W4SeS7 (Cm), -1% biaxial strain in the (100) plane | GFN1-xTB (tight binding) (remark: doubtful: it relaxed to a cell whose proportions differ from the given one's by over 8%) | effective mass of electrons 0.71 m₀